Crystal  Case  Functional  Remark  Result
180° domain wall on the (10-10) plane in wurtzite BN  zigzag-oriented inversion boundary, IDB* structure  r2SCAN  not checked against measurements; the path didn't fully converge  domain-wall migration barrier per unit area 1614.5 mJ/m²
the 180° domain wall on (10-10) in wurtzite SiC  the zigzag inversion boundary IDB*, at -4% biaxial strain across the polar axis  r²SCAN+rVV10  not checked against measurements; the path didn't fully converge  domain-wall migration barrier per unit area 1248.9 mJ/m²; depinning field for rigid motion of the whole domain wall at 0 K 47 MV/cm
180-degree domain wall lying in the (110) plane of tetragonal PbTiO3  with a and b clamped to SrTiO3  HSE06 on r²SCAN+rVV10 geometries  not checked against measurements; may not be converged with the cell's length  domain-wall migration barrier per unit area 78.7 mJ/m²
180° domain wall on (100) in polar orthorhombic (Pca21) HfO2  tetragonal distortion pattern preserved, polar layers offset by half a unit cell, strain perpendicular to the polar axis of 0% along a and +1.5% along b  HSE06 on r²SCAN+rVV10 geometries  not checked against measurements; no true barrier, as the top lies below an end in this method  Em of the whole wall for one step, with O retained in its cation tetrahedron -16.0 mJ/m²
the 180° domain wall on (100) in polar orthorhombic (Pca21) ZrO2  with the tetragonal pattern kept and the polar layers shifted by half a cell, strained across the polar axis by 0% along a and -3% along b  LDA on r²SCAN+rVV10 geometries  not checked against measurements; no true barrier, as the top lies below an end in this method  Em of the whole wall for one step, with O retained in its cation tetrahedron -0.1 mJ/m²
the 180° domain wall on (110) in tetragonal BaTiO3  at -2% biaxial strain across the polar axis  LDA on r²SCAN+rVV10 geometries  not checked against measurements; may not be converged with the cell's length  domain-wall migration barrier per unit area 78.1 mJ/m²
the 180° domain wall on (110) in tetragonal KNbO3  at -3% biaxial strain across the polar axis  PBEsol  not checked against measurements; the path didn't fully converge  domain-wall migration barrier per unit area 246.5 mJ/m²
180° domain wall on the (10-10) plane in wurtzite CuI  IDB* boundary on {10-10}, -3% equibiaxial strain ⊥ c  r²SCAN+rVV10  not checked against measurements; a lower form on the path isn't counted  domain-wall migration barrier per unit area 159.6 mJ/m²; depinning field for rigid motion of the whole domain wall at 0 K 39 MV/cm